{"formula": "Rb3Cu5O4", "sg": "P-1", "xc": "r2SCAN meta-GGA", "rigidity modulus [GPa]": 8, "modulus of elasticity [GPa]": 21}
{"formula": "Ga3AlN4", "sg": "I-42m", "xc": "r2SCAN meta-GGA", "rigidity modulus [GPa]": 117, "modulus of elasticity [GPa]": 293}
{"formula": "ZnSnAs2", "sg": "P-42c", "xc": "r2SCAN+rVV10", "rigidity modulus [GPa]": 36, "modulus of elasticity [GPa]": 91, "measured": "ZnSnAs2 (I-42d): Young's modulus 97.7 GPa"}
{"formula": "BaSrPb", "sg": "Pnma", "xc": "r2SCAN meta-GGA", "rigidity modulus [GPa]": 15, "modulus of elasticity [GPa]": 37}
{"formula": "LiLu2AgMg8S12", "sg": "F222", "xc": "r2SCAN meta-GGA", "rigidity modulus [GPa]": 48, "modulus of elasticity [GPa]": 119}
{"formula": "AlMo(BO3)2", "sg": "R-3", "xc": "r2SCAN+U", "rigidity modulus [GPa]": 117, "modulus of elasticity [GPa]": 297}
{"formula": "Co3Mn7O11", "sg": "P21", "xc": "r2SCAN+U", "rigidity modulus [GPa]": 31, "modulus of elasticity [GPa]": 87}
{"formula": "Mg2Zr3H10", "sg": "R-3m", "xc": "DFT (PBEsol)", "rigidity modulus [GPa]": 41, "modulus of elasticity [GPa]": 108}